Calculated properties

At the rigid-ion Morse (force field) level, cassiterite (SnO2) (-0.75% (110) biaxial strain) shows an energy relative to the unstrained structure of 2.197 meV/atom and an average of the two in-plane principal stresses (tension taken as positive) of -3.996 GPa.

At the DFT (PBEsol) level, Cu2O [Pn-3m, no. 224] (+2.4% (001) biaxial strain) shows an energy relative to the unstrained structure of 1.845 meV/atom.

At the SevenNet-0 (machine-learned potential) level, LiTl3Ga3Bi [P4mm] (+1.2% shear strain between [110] and [001]) shows an energy relative to the unstrained structure of -0.803 meV/atom and a shear stress of -0.035 GPa.

According to SevenNet-0 (machine-learned potential), Ni4SiGe3 [Pm, no. 6] (uniaxial strain ε = +0.5% along [100]) has an energy relative to the unstrained structure of 0.052 meV/atom and a uniaxial stress (+ tensile, − compressive) of 0.246 GPa.

According to DFT (PBEsol), AlSb (uniaxial strain ε = -1.5% along [001]) has an energy relative to the unstrained structure of 1.089 meV/atom and a uniaxial stress (+ tensile, − compressive) of -0.797 GPa.

According to SevenNet-0 (machine-learned potential), HfZrW2Cr2 [Imm2, no. 44] (uniaxial [010] strain of +1.6%, laterally clamped) has an energy relative to the unstrained structure of 4.091 meV/atom and a uniaxial stress (+ tensile, − compressive) of 4.744 GPa.

At the PBE+D3(BJ) level, TiSnS3Se [P3m1, no. 156] (+1.6% (0001) biaxial strain) shows an energy relative to the unstrained structure of 4.511 meV/atom and an average of the two in-plane principal stresses (tension taken as positive) of 2.037 GPa.

According to DFT (r2SCAN), TiMoN2 [P-6, no. 174] (uniaxial strain ε = +2% along [11-20]) has an energy relative to the unstrained structure of 4.610 meV/atom and a uniaxial stress (+ tensile, − compressive) of 7.314 GPa.

According to MACE-MPA-0 (machine-learned potential), Zr2TiPdSi4 [Pm, no. 6] (uniaxial strain ε = +1.5% along [001]) has an energy relative to the unstrained structure of 1.044 meV/atom and a uniaxial stress (+ tensile, − compressive) of 1.388 GPa.

According to PET-OMat-S+D3(BJ) (machine-learned potential), W3MoS4Se4 [P3m1, no. 156] (uniaxial strain ε = +2.4% along [1-100]) has an energy relative to the unstrained structure of 6.230 meV/atom and a uniaxial stress (+ tensile, − compressive) of 4.400 GPa.

According to LDA+U, TiSiO4 [F-43m, no. 216] (+0.75% (001) biaxial strain) has an energy relative to the unstrained structure of 0.570 meV/atom and an average of the two in-plane principal stresses (tension taken as positive) of 0.584 GPa.

At the DFT (PBEsol) level, Nb4AsP3 [C2, no. 5] (uniaxial strain ε = +2% along [010]) shows an energy relative to the unstrained structure of 3.778 meV/atom and a uniaxial stress (+ tensile, − compressive) of 3.842 GPa.

According to DFT (PBE), HfSi2O6 [C222, no. 21] (+2.4% shear deformation between [100] and [001]) has an energy relative to the unstrained structure of 0.509 meV/atom and a shear stress of 0.402 GPa.

According to DFT (PBEsol), tetragonal HfO2 (-2% (110) biaxial strain) (remark: doubtful) has an energy relative to the unstrained structure of 13.82 meV/atom.

At the PET-OMAD-S (machine-learned potential) level, SnGe2Si3N8 [Pm, no. 6] (+3.6% (001) biaxial strain) shows an energy relative to the unstrained structure of 23.65 meV/atom and an average of the two in-plane principal stresses (tension taken as positive) of 8.800 GPa.

At the DFT (PBEsol) level, SrZrO3 [Cmcm, no. 63] (-0.75% (001) biaxial strain) shows an energy relative to the unstrained structure of 1.481 meV/atom and an average of the two in-plane principal stresses (tension taken as positive) of -2.079 GPa.